[PBEsol] Pb3Be2S5 (I4/mmm): theoretical minimum direct band gap = 0.718 eV
[HSE06] Mg4ZnS4Se (R3m): theoretical minimum direct band gap = 3.311 eV
[HSE06] Pb4SnSe2Te3 (R-3m), +1.5% biaxial strain in the (0001) plane: theoretical minimum direct band gap = 0.803 eV, ΔE vs. the undeformed cell = 2.965 meV/atom, average in-plane stress (tensile positive) = 1.000 GPa
[HSEsol] SnPt2Se6 (C2/m): theoretical minimum direct band gap = 1.491 eV